Computed values

β-O₂Se (Pmc2₁, orthorhombic) by r2SCAN+rVV10 -> theoretical least direct gap 4.39 eV
monoclinic NbO₈V₃ (P2/m, monoclinic) by r2SCAN+U -> volume 10.5 Å³ per atom